Calculated properties

Cs8In2O7 (space group P21/c), (010) surface
functional: r²SCAN
specific surface energy: 0.2 J m-2

SnNbTi (010) (space group Cmcm, #63)
functional: r²SCAN
specific surface energy: 1.0 J m-2

In$_2$AuSr (010) (space group Cmcm, #63)
functional: r²SCAN
specific surface energy: 0.6 J m-2

Cd$_2$Au$_3$Ag$_6$ (103) (space group P-1, #2)
functional: r²SCAN
specific surface energy: 0.9 J m-2

kesterite CZGSe (100)
functional: r²SCAN+rVV10
specific surface energy: 0.8 J m-2

SrTeO4 (space group P21/c), (100) surface
functional: r²SCAN+rVV10
specific surface energy: 0.7 J m-2

CoMn$_3$Si (111) (space group P2$_1$3, #198)
functional: r²SCAN
specific surface energy: 1.9 J m-2

pyrite-type palladium diantimonide (211)
functional: r²SCAN
specific surface energy: 0.8 J m-2

SnLiTe$_2$ (22-1) (space group C2/c, #15)
functional: r²SCAN+rVV10
specific surface energy: 0.4 J m-2

AgY$_3$N (130) (space group Imma, #74)
functional: r²SCAN
specific surface energy: 1.3 J m-2

CuMgInTe3 (space group C2221), (021) surface
functional: r²SCAN+rVV10
specific surface energy: 0.5 J m-2

Cs$_2$SiS$_3$ (11-1) (space group C2/m, #12)
functional: r²SCAN
specific surface energy: 0.1 J m-2

La2CoO4 (space group P42/ncm), (101) surface
functional: r²SCAN
specific surface energy: 1.1 J m-2

AlCl3 (space group C2/m, #12), (11-2) face
functional: r²SCAN
specific surface energy: 0.1 J m-2

TiSc$_3$O$_6$ (111) (space group Ia-3, #206)
functional: r²SCAN+rVV10
specific surface energy: 1.3 J m-2

Ni$_2$Ta$_4$C (311) (space group Fd-3m, #227), spin-paired calculation
functional: r²SCAN
specific surface energy: 3.2 J m-2

copper thiocyanate (CuSCN) (space group P6$_3$mc, #186), (11-20) slab
functional: r²SCAN
specific surface energy: 0.1 J m-2

In$_2$AsTe$_3$ (110) (space group Immm, #71)
functional: RPBE
specific surface energy: 0.0 J m-2

Ni$_5$Fe$_4$ (110) (space group P4/mmm, #123)
functional: r²SCAN
specific surface energy: 2.5 J m-2

silver aluminum disulfide (AgAlS$_2$) (space group P3m1, #156), (10-11) slab
functional: r²SCAN
remark: perhaps lowered by a distortion
specific surface energy: 0.4 J m-2

GaNi$_7$Si$_{16}$ (111) (space group Fm-3m, #225), spin-paired calculation
functional: r²SCAN
specific surface energy: 0.9 J m-2

Ga$_{15}$TlGe$_8$S$_8$ (20-3) (space group C2, #5)
functional: r²SCAN
remark: may be polar
specific surface energy: 0.7 J m-2

germanium ditelluride (GeTe$_2$) (space group P-3m1, #164), (01-11) slab
functional: r²SCAN+rVV10
specific surface energy: 0.3 J m-2

LaCN$_2$F (110) (space group Cmcm, #63)
functional: r²SCAN+rVV10
specific surface energy: 0.9 J m-2

Rh$_5$Fe$_{11}$ (112) (space group P4/mmm, #123)
functional: r²SCAN
specific surface energy: 2.5 J m-2

Bi3Sb (space group R3m), (11-20) surface
functional: r²SCAN+D4
remark: perhaps lowered by a distortion
specific surface energy: 0.5 J m-2

Mo2NiP (space group P21/m), (10-1) surface, no spin
functional: r²SCAN
remark: perhaps lowered by a distortion
specific surface energy: 2.0 J m-2

Pd$_3$S$_2$ (11-23) (space group R32, #155)
functional: RPBE
specific surface energy: 0.4 J m-2

Bi$_5$Sr$_3$ (133) (space group Fdd2, #43)
functional: r²SCAN
specific surface energy: 0.4 J m-2

AlB2-type chromium diboride (10-12)
functional: r²SCAN
specific surface energy: 2.6 J m-2

Sn$_2$BeMgP$_4$ (100) (space group I-4, #82)
functional: r²SCAN
specific surface energy: 0.9 J m-2

ZrSc$_4$N$_5$ (105) (space group Immm, #71)
functional: r²SCAN
specific surface energy: 1.4 J m-2